DFT results

crystal, system, functional, remark, formation energy in charge state -1 [eV]
interstitial O in non-crystalline In2O3, "at a site where it sits at charge 0 as a peroxide ion, one O bonded to In at 2.17, 2.46 and 2.46 Å, the other O to In at 2.12 and 2.22 Å, EF at the CBM, referenced to ½O2", r2SCAN, "a learned potential made the glass; not checked against measurements, and a related check on crystals missed; a single hole may be bound too weakly; one site in one model; may include the glass's own relaxation", 0.19